Calculated properties

PBEsol+D3 run on ordered Mg₀.₅Hg₀.₅Te [P4̄m2, #115] (remark: doubtful: it includes the strain energy of another functional's geometry) finished: energy relative to the composition-weighted average of HgTe and MgTe in their F4̄3m forms = 14.60 meV/atom
OFR2 run on Br₂ILu [Cmcm, #63] finished: mean atomic volume = 30.2 Å³ per atom
DFT (LDA) run on N₃NbTaV [P6̄, #174] finished: calculated VBM–CBM gap = 0.00 eV
DFT-r2SCAN run on Ru₂SiTi [Fm3̄m, #225] finished: longitudinal sound velocity v_l (polycrystalline) = 7.307 km s⁻¹, polycrystalline transverse sound velocity = 4.127 km s⁻¹, Debye temperature derived from elastic moduli = 577.1 K